{"compound": "praseodymium aluminum vanadium oxide (Pr3Al3V2O12)", "space_group": "No. 230", "method": "DFT-r2SCAN", "remark": "4f moments left out; the magnetic order is undecided", "magnetization M [μB per atom]": 0.20}
{"compound": "intermetallic PaPt3", "space_group": "No. 221", "method": "DFT-r2SCAN", "magnetization M [μB per atom]": 0.25}